First-principles data

excess Rb atom dissolved in fluorosilicate glass (SiOF) at 7% F, EF − E_VBM = Eg/2 by HSE06 on r2SCAN geometries (remark: not checked against measurements; the glass is a bond-switching model) -> most stable charge state 1 e
single interstitial Cd atom in a-InGaZnO4, EF − E_VBM = Eg/2 by HSE06 on r2SCAN geometries (remark: not checked against measurements; a learned potential made the glass) -> most stable charge state 2 e